DFT results

the reaction CH3CH2CH2CH3* → CH3CH2CH2CH2* + H* on Si/Ti-terminated C54-TiSi2(131) (axes a < b < c) / RPBE//rev-vdW-DF2 (remark: the barrier may be too low, as DFT didn't follow the whole path; the reactant is unbound in this method, so this means little) / forward barrier Ea,fwd, referenced to the adsorbed reactant: 1.01 eV
a single Rh adatom at a B step (with a triangular microfacet) of Ir(111) / r2SCAN+rVV10 (remark: this method missed its lab check on barriers) / ES barrier for descent by hopping, E_saddle(step) − E_saddle(terrace): 0.108 eV / excess energy of the exchange-descent transition state over the terrace-diffusion transition state: 0.418 eV
Fe6 cluster adsorbed on clean GaN(10-10), lowest-energy structure found, unreacted with the surface / HSE06+D3(BJ)//r2SCAN+rVV10 (remark: the same calculation in r2SCAN+rVV10 missed its lab check; a larger cell may hold a lower, longer shape; rests on an intact structure that is metastable against reacting with the surface; the flat form isn't level) / splitting energy into 4-atom + 2-atom adsorbed clusters: 1.35 eV
decomposition of surface-bound CH3CHCH2 to surface-bound CH2CHCH2 and hydrogen adatom on Rh(100) / harmonic transition-state theory on r2SCAN+rVV10//rev-vdW-DF2 (remark: the same calculation in rev-vdW-DF2 missed its lab check on barriers) / log10 of the forward rate coefficient in s⁻¹ at 200 °C: 11.5 / log10 of the forward rate coefficient in s⁻¹ at 300 °C: 11.7 / log10 of the forward rate coefficient in s⁻¹ at 400 °C: 11.8 / base-10 logarithm of the per-site reverse rate constant in s⁻¹ at 300 °C and unit coverages: 6.1 / common logarithm of the reaction probability per molecule striking the surface from the gas at 300 °C: 0.0
Mg grain boundary diffusion along the Σ9 (221)[1-10] symmetric tilt boundary in fcc Al / RPBE (remark: the same calculation in r2SCAN missed its lab check; may depend on the cell's width) / Q ∥ [1-10] (incl. any defect formation): 0.65 eV / minimum activation energy over directions, referenced to bulk diffusion: -0.53 eV / activation energy in the easiest direction minus the bulk value, plus the segregation energy: -0.68 eV
α-cristobalite SiO2(101) slab with 4.9 single Si–OH groups per square nanometer of surface, reaction O-H* + SiCl4 + pyridine → O-SiCl3* + pyridine·HCl (first ligand exchange), 1.63 nm² surface cell / transition-state theory on rev-vdW-DF2//r2SCAN+rVV10 (remark: r2SCAN+rVV10 missed its lab check on barriers) / log_10 k(100 °C) for barrier crossing by the adsorbed reactant (k in s⁻¹): 3.8 / log_10 k(200 °C) for barrier crossing by the adsorbed reactant (k in s⁻¹): 5.4 / log_10 k(300 °C) for barrier crossing by the adsorbed reactant (k in s⁻¹): 6.5 / log_10 k(400 °C) for barrier crossing by the adsorbed reactant (k in s⁻¹): 7.3
bare β-Mo2N(001), ordered monolayer of the thiol C12H26S (R-SH → RS* + ½ H2, R = dodecyl), 3.69 molecules per nm², 2 per cell / optB88-vdW on rev-vdW-DF2 geometries (remark: not checked against measurements; r2SCAN+rVV10's magnetism here may be an artefact; noisy by about 0.05 eV) / bare-substrate work function: 4.15 eV
monoclinic HfO2 (P21/c), Ir interstitial defect (Ir_i), charge +2, spin 1/2, about Ci symmetry, nucleus: O with 4 Hf at 2.19 to 2.28 Å, 2.64 Å from the atom with the most spin, mean of 2 alike / DD-PBE0 on HSE06 geometries / ¹⁷O A_iso: -50.0 MHz / anisotropic part b of the ¹⁷O hyperfine interaction (A∥ = a_iso + 2b): -13.6 MHz / site spin magnetisation (Voronoi-cell integration): 0.089 electrons
amorphous gallium tin zinc oxide (Ga:Sn:Zn = 1:2:4 in atomic ratio) with interstitial hydrogen, mean value over the sites / HSE06 (relaxed in HSE06) + transition-state theory with r2SCAN prefactors (remark: a learned potential made the glass; not checked against measurements; a larger cell would probably lower r2SCAN's barrier at some sites) / log10 hopping rate [s⁻¹], metal-bound H to OH, lowest-Ea hop, charge state -1, 100 °C: 2.7 / log10 hopping rate [s⁻¹], metal-bound H to OH, lowest-Ea hop, charge state -1, 250 °C: 5.7 / log10 hopping rate [s⁻¹], metal-bound H to OH, lowest-Ea hop, charge state -1, 400 °C: 7.5
gas-phase protolysis Ti(CH3)2Cp2 + HI → Ti(CH3)2CpI + CpH / ωB97X-D3(BJ) / ΔS_rxn at 298 K and 1 bar: 59.2 J/(mol K) / ΔZPE of reaction: 1.7 kJ mol⁻¹
interfacial Ag in the Mo(110)/two-layer graphene coincidence supercell, solute density one per 1.12 nm², 16:22 coincidence cell, 6.2° rotation, graphene strained by -0.1% and -2.6% / RPBE+D4 (remark: the same calculation in r2SCAN missed its lab check; an idealized interface, with no sites tried inside the graphene; its dispersion energy is unsure; its electronic state is unsure) / per-solute change in Griffith work of fracture with the solute retained on the graphene surface (Rice-Wang theory, negative if embrittling): 2.05 eV
C on As's site with added H near the interface of Al2O3 on As-terminated In0.5Ga0.5As(001), d = 3.8 Å into In0.5Ga0.5As, interface 1: upper As-term. In0.5Ga0.5As(001)/Al2O3 / HISS (remark: one site in one model; one charge is only metastable; the same calculation in HSE06 missed its lab check) / (0/-1) charge transition level above the VBM of In0.5Ga0.5As: 1.37 eV / (0/-2) charge transition level above the VBM of In0.5Ga0.5As: 1.25 eV / (-1/-2) charge transition level above the VBM of In0.5Ga0.5As: 1.14 eV
In-Ga-O in the amorphous phase (In:Ga at. ratio 1:1), O atom (bonded to 1 In and 2 Ga; 3.52 Å from the defect) at an O vacancy (charge +2; the missing O was bonded to 1 In and 2 Ga; nearest metals Ga at 2.1 Å, In at 2.3 Å, Ga at 2.4 Å, Ga at 3.0 Å and In at 3.5 Å) / DFT-r2SCAN (remark: not checked against measurements; a learned potential made the glass; without the cell's charged background, about 0.2 eV higher per unit of positive charge; with the core hole its sign may differ) / initial-state O 1s core-level shift (CLS) from the mean O binding energy in the defect-free film: 0.14 eV / O 1s BE shift (initial state only, same atom, defective minus pristine): 0.15 eV
alpha-Al2O3 (R-3c), Mg on Al's site next to Zr on Al's site, charge -1, spin 1/2, about C1 symmetry, nucleus: Zr with 6 O at 1.97 to 2.21 Å, part of the defect and with the most spin / PBEsol on HSE06 geometries (remark: hardly checked against measurements for such a metal; the orbital term is left out, and may be large; the isotropic part lacks core polarization) / anisotropic component (A∥ − A_iso)/2 of the ⁹¹Zr hyperfine tensor: 27.3 MHz
vertically stacked bilayer of ZrSSe over ZrS2 (ZrSSe ordered S-Zr-Se from below) in AbC CbA stacking, stacking order: bottom → top, anions: uppercase, in-plane lattices: strained to match / rev-vdW-DF2 (remark: not checked against measurements; sensitive to the choice of valence shells) / total energy relative to the AbC AcB stacking: 59.07 meV per unit cell / vertical distance between the nearest atomic planes of adjacent layers: 3.444 Å
substitutional Cl at the O site in a-InGaZnO with In:Ga:Zn = 2:1:2, oxygen site, original nearest neighbors: Ga 1.80 Å, Zn 1.96 Å, In 2.10 Å / DFT-r2SCAN (remark: a learned potential made the glass; not checked against measurements; one site in one model) / Fermi level, counted upwards from the conduction band minimum, at which the ion takes two electrons and parts into a neutral O vacancy and a distant ion (charge +1): 0.70 eV
β-Si3N4, Tc incorporated on the Si sublattice (Tc_Si), total spin moment of 1 μB in the -2 charge state and 0 μB in the -3 charge state, with a metastable structure in the -3 charge state / DFT-r2SCAN (remark: one charge is never the lowest (negative U); a lower electronic state was found; one charge would lose its carrier to a band; such values missed their lab check) / energy released on relaxing charge state -2 from the equilibrium geometry of charge state -3 to its own: 0.87 eV / dimensionless Huang–Rhys coupling constant S for the defect relaxing in charge state -2 from its charge -3 geometry: 30 / effective vibrational quantum ħΩ at charge -2 along the generalized coordinate Q between charge states -2 and -3: 23 meV / energy released on relaxing charge state -3 from the equilibrium geometry of charge state -2 to its own: 0.87 eV / dimensionless Huang–Rhys coupling constant S for the defect relaxing in charge state -3 from its charge -2 geometry: 24 / effective vibrational quantum ħΩ at charge -3 along the generalized coordinate Q between charge states -2 and -3: 29 meV
amorphous In-Ga-Zn-O (In:Ga:Zn = 1:2:1), Ga atom (bonded to 5 O; 3.74 Å from the defect) at interstitial H (charge -1; as H on metal; nearest metals Ga at 1.6 Å, Ga at 2.7 Å, Zn at 2.7 Å, Zn at 3.0 Å and Zn at 3.3 Å) / LAK on r2SCAN geometries (remark: such values missed their lab check; a learned potential made the glass; usually not the lowest form at this charge) / NQCC C_Q for Ga-71: 17.7 MHz
aqueous reaction [Y(C2HO4)(H2O)6]2+ + H2O ⇄ [Y(C2O4)(H2O)7]+ + H+, ligand, in any protonation state: oxalate / LC-ωPBE-D3(BJ)/SMD//B3LYP-D4 with no outer waters and a literature proton hydration energy (remark: the same calculation in ωB97M-V/SMD missed its lab check; the method's mean absolute error on like measurements is 4.1 log units) / pK_a at 25 °C: 3.8
Ge-H bond breaking of Ge(SiH3)3-H, modeling SiGe, by water with the help of H3PO4 in aqueous medium, 3 extra explicit H2O, [etchant] = 1 M, direct route, no adduct / ωB97M-V/SMD//B3LYP-D4 (remark: this method missed its lab check) / ΔGRC relative to isolated reactants (T = 25 °C): 33.1 kJ mol⁻¹ / ΔG‡ vs. separated reactants (Ge–O formation, Ge–H cleavage, H transfer, 25 °C): 150.2 kJ mol⁻¹ / Gibbs free energy of the product complex relative to the separated reactants at 25 °C: 41.9 kJ mol⁻¹
Se-doped AlN (P63mc, 2.78% of N sites substituted, 1.3×10²¹ cm⁻³), periodic array of neutral dopants, undoped r2SCAN lattice, site symmetry m, no SOC / DFT-r2SCAN (remark: not checked against measurements; the conduction band edge is ill-defined) / doping-induced shift of the lowest sublevel of the split conduction band edge (majority spin): -1.207 eV / percentage spectral weight in the lowest-lying majority-spin level of the split conduction band bottom: 17 % / shift of the second-lowest majority-spin component of the split CBM relative to the undoped CBM: 0.079 eV / majority-spin spectral weight of the second-lowest level of the split bottom of the conduction band: 72 %
Si(100)-(2×1), with one H on each dimer atom, reaction Si-H* + VOCl3 → Si-VOCl2* + HCl (ligand exchange on a hydrogen-ended surface), 1.18 nm² cell / transition-state theory on RPBE//r2SCAN+rVV10 (remark: not checked against measurements) / decadic logarithm of the rate per available site in 1/s, from the gas phase over the barrier, at 1 Torr and 100 °C: -25.0 / decadic logarithm of the rate per available site in 1/s, from the gas phase over the barrier, at 1 Torr and 200 °C: -19.4 / decadic logarithm of the rate per available site in 1/s, from the gas phase over the barrier, at 1 Torr and 300 °C: -15.8 / decadic logarithm of the rate per available site in 1/s, from the gas phase over the barrier, at 1 Torr and 400 °C: -13.1
unfunctionalized RuAl(110), ordered monolayer of the alkyne C20H38 (R-C≡CH → RCC* + ½ H2, R = octadecyl), packing density 3.99 molecules/nm², 1 per supercell / BEEF-vdW on rev-vdW-DF2 geometries (remark: not checked against measurements; r2SCAN+rVV10's magnetism here may be an artefact) / energy of reaction per attached molecule starting from the unfunctionalised substrate and the gas (negative if downhill): -2.83 eV / bare-substrate work function: 4.91 eV
In-Zn-O in the amorphous phase (In:Zn at. ratio 1:5), O atom (bonded to 4 Zn; 3.60 Å from the defect) at interstitial H (charge +1; as a hydroxyl; nearest metals Zn at 2.3 Å, Zn at 2.4 Å, Zn at 2.5 Å, Zn at 2.5 Å and Zn at 2.8 Å) / DFT-r2SCAN (remark: such values missed their lab check; a learned potential made the glass) / oxygen-17 quadrupolar coupling C_Q: -1.38 MHz / quadrupole asymmetry parameter η: 0.38
atomic O adsorbed on Ru(10-15) precovered with 1.2 dmbd per nm², 1.69 nm² cell, dmbd: 2,3-dimethylbutadiene / RPBE//rev-vdW-DF2 (remark: the same calculation in rev-vdW-DF2 missed its lab check on clean surfaces) / ΔE_form (ref. H2O(g) and H2(g)): -0.54 eV
amorphous In-Ga-Zn-O (In:Ga:Zn = 2:1:1), In atom (with a share of the trapped electrons; neighbours O at 2.11, 2.12, 2.13 and 2.18 Å; nearest metal Zn at 2.83 Å; 2.09 Å from the defect) at an O vacancy (charge 0; the missing O was bonded to 3 In and 1 Zn; nearest metals Zn at 1.5 Å, In at 2.1 Å, In at 2.1 Å, In at 2.6 Å and In at 3.5 Å) / r2SCAN ΔSCF (remark: not checked against measurements; a learned potential made the glass; it may ionize in a larger cell) / XPS chemical shift ΔEb of the In 3d level relative to its mean in the defect-free film: -0.65 eV
cubic Y2O3 (Ia-3), Sb incorporated on the Y sublattice (Sb_Y), charge +1, spin 1/2, on the Y site with 6 O at a mean 2.28 Å, about C3 symmetry, nucleus: Y with 6 O at 2.24 to 2.36 Å, 3.52 Å from the atom with the most spin, mean of 3 alike / DFT-HSE06 (remark: this charge is never the stable one; the isotropic part lacks core polarization) / yttrium-89 principal hyperfine coupling closest to zero: -1.08 MHz / ⁸⁹Y HFC principal value (middle in magnitude): -1.29 MHz / yttrium-89 principal hyperfine coupling of greatest magnitude: -1.49 MHz
a-InGaZnO4 (cooled at 3 K/ps) with interstitial O, at a site where it rests at charge 0 as a peroxide ion, with O bonded to Ga at 2.01 Å, In at 2.19 Å, In at 2.30 Å, and O bonded to Zn at 1.96 Å, In at 2.42 Å, Fermi level at the conduction band minimum, against ½O2 / DFT-r2SCAN (remark: a learned potential made the glass; not checked against measurements, and a related check on crystals missed; a single hole may be bound too weakly; one site in one model) / E_form, charge state -1: 0.25 eV
amorphous In-Ga-Zn-O (In:Ga:Zn = 4:2:3), O atom (of those within 4 Å) whose 1s level changes most at an O vacancy holding one H (charge -1; with two electrons trapped on metals) / r2SCAN ΔSCF (remark: not checked against measurements; a learned potential made the glass; most sites may ionize in a larger cell; some sites include a lasting rearrangement of the glass; most sites are probably less stable than at charge +1) / O 1s binding energy shift scatter (1σ, 23 sites): 0.52 eV
wurtzite AlN (P63mc), Sc on Al's site next to a vacancy of Al, charge 0, spin 3/2, about Cs symmetry, nucleus: N with 3 Al at 1.87 to 1.89 Å, with the most spin, mean of 2 alike / DFT-HSE06 / smallest-magnitude principal value of the ¹⁴N hyperfine tensor: -1.19 MHz / intermediate-magnitude principal value of the ¹⁴N hyperfine tensor: -1.26 MHz / largest-magnitude principal component of the nitrogen-14 hyperfine interaction: 33.4 MHz / core-polarization correction to the ¹⁴N Fermi-contact hyperfine coupling: -11.5 MHz
the reaction Ru(Me-amd)2(CO)2* → Ru(Me-amd)(CO)2* + Me-amd* on Ru/Si-terminated CsCl-type RuSi(110), Me-amd: N,N'-dimethylacetamidinate / r2SCAN+rVV10//rev-vdW-DF2 (remark: the same calculation in rev-vdW-DF2 missed its lab check; the path may rise further; only an estimate, as no saddle converged) / transition-state energy referenced to the vapour-phase reactant: -1.21 eV
anatase TiO2/HfO2 (001) superlattice, alternating 2 and 1 cation layers, stress-free, space group C2/c / r2SCAN+rVV10 (remark: not checked against measurements) / effective coordination number of Hf: 5.8 / maximum displacement of hafnium atoms from their ideal sites: 0.01 Å / maximum displacement of oxygen atoms from their ideal sites: 0.15 Å